compound & symmetry & system & lab value & theory & remark & result \\
\hline
TaP & P6$_{3}$/mmc & cell parameters taken from VP & - & PBEsol & doubtful & Fermi-surface average of v$_{F}$ 4.328 10⁵ m/s \\
Ag & - & +1.5% [110]/[001] shear strain & unstrained Ag (Fm-3m): plasma energy = 9.17 eV (Drude fit to measured dielectric function) & PBE & - & Fermi-surface average of v$_{F}$ 14.18 10⁵ m/s; unscreened plasma energy averaged over polarisation directions 9.229 eV; ρ$_{0λ}$ averaged over transport directions 8.350 10⁻¹⁶ Ω m² \\
AuCd-type MoIr & - & - & - & PW91+SOC & - & Fermi-surface average of v$_{F}$ 5.393 10⁵ m/s \\
Au$_{2}$SnIn & P3m1 & - & - & LDA & - & Fermi-surface average of v$_{F}$ 10.17 10⁵ m/s \\
hcp Cd & P63/mmc & - & - & PBEsol & doubtful & Fermi-surface average of v$_{F}$ 12.06 10⁵ m/s \\
PtCoO$_{2}$ & R-3m & (0001) biaxial strain, ε$_{∥}$ = +4.5%, ε$_{⊥}$ = 0 & - & PBEsol & doubtful & Fermi-surface average of v$_{F}$ 6.092 10⁵ m/s; ω$_{p}$ ∥ c 0.106 eV; ρ$_{0λ}$ averaged over transport directions 23.24 10⁻¹⁶ Ω m²; ρλ product along [001] 27740 10⁻¹⁶ Ω m² \\
L12 ScPt3 & Pm-3m & - & - & r2SCAN & doubtful & Fermi-surface average of v$_{F}$ 4.086 10⁵ m/s \\
D022 VAl$_{3}$ & - & +3% strain applied along the [110] axis & - & r2SCAN+D3(BJ)-ATM & - & Fermi-surface average of v$_{F}$ 2.207 10⁵ m/s; E$_{strained}$ − E$_{unstrained}$ 11.84 meV/atom; uniaxial stress σ (positive in tension) 8.501 GPa \\
L12 LaPd$_{3}$ & - & - & - & PBE & - & Fermi-surface average of v$_{F}$ 7.336 10⁵ m/s \\
TaMo$_{3}$ & P4/mmm & cell parameters taken from WMo$_{3}$ & - & LDA & - & Fermi-surface average of v$_{F}$ 6.958 10⁵ m/s \\
L12 Pt3Ag & Pm-3m & - & - & PBE & - & Fermi-surface average of v$_{F}$ 4.106 10⁵ m/s \\
AgCuAl2 & P3m1 & - & - & r2SCAN & - & Fermi-surface average of v$_{F}$ 8.719 10⁵ m/s; unscreened plasma energy averaged over polarisation directions 6.704 eV; Drude ħω_p (ab-plane component) 6.838 eV; ω$_{p}$ ∥ c 6.428 eV; ρ$_{0λ}$ averaged over transport directions 11.77 10⁻¹⁶ Ω m²; in-plane ρ$_{0}$ × λ (⊥ c) 11.37 10⁻¹⁶ Ω m² \\
NaPb$_{3}$ & Pm-3m & - & - & PBE+D3(BJ) & doubtful & Fermi-surface average of v$_{F}$ 6.020 10⁵ m/s \\
B2 CoAl & Pm-3m & +2.25% uniaxial strain along [110] & - & r2SCAN & doubtful & Fermi-surface average of v$_{F}$ 2.870 10⁵ m/s \\
BiIn$_{2}$ & Fm-3m & cell parameters taken from AuIn$_{2}$ & - & MS2 & - & Fermi-surface average of v$_{F}$ 8.252 10⁵ m/s \\
hcp La & P6$_{3}$/mmc & at a pressure of 2 GPa & - & r2SCAN+SOC & doubtful & Fermi-surface average of v$_{F}$ 3.434 10⁵ m/s \\
ordered In$_{0.5}$Al$_{0.5}$ & Fd-3m & - & - & RPBE+SOC & doubtful & Fermi-surface average of v$_{F}$ 12.35 10⁵ m/s \\
CsCl-type IrAl & - & at a pressure of 2.5 GPa & - & MS2 & - & Fermi-surface average of v$_{F}$ 4.861 10⁵ m/s \\
MgCuO₂ & P-4m2, no. 115 & - & - & PBEsol & - & Fermi-surface average of v$_{F}$ 1.611 10⁵ m/s; Hill-averaged shear modulus G$_{H}$ 41.78 GPa; E$_{VRH}$ 112.7 GPa; stiffness matrix element C11 262.2 GPa; stiffness matrix element C12 185.0 GPa; stiffness matrix element C13 92.29 GPa \\
α-Ta$_{2}$C & P-3m1 & at a pressure of 6 GPa & - & PBEsol & doubtful & Fermi-surface average of v$_{F}$ 4.103 10⁵ m/s \\
AgCu$_{2}$In & P-6m2 & - & - & r2SCAN & doubtful & Fermi-surface average of v$_{F}$ 10.16 10⁵ m/s \\
VSi$_{3}$ & I4/mmm & - & - & r2SCAN & doubtful & Fermi-surface average of v$_{F}$ 3.643 10⁵ m/s \\
L12 TiPd$_{3}$ & - & - & - & r2SCAN & - & Fermi-surface average of v$_{F}$ 2.691 10⁵ m/s; unscreened plasma energy averaged over polarisation directions 2.689 eV; ρ$_{0λ}$ averaged over transport directions 30.78 10⁻¹⁶ Ω m² \\
Ag$_{2}$CuAl & I-4m2 & - & - & r2SCAN & doubtful & Fermi-surface average of v$_{F}$ 10.72 10⁵ m/s \\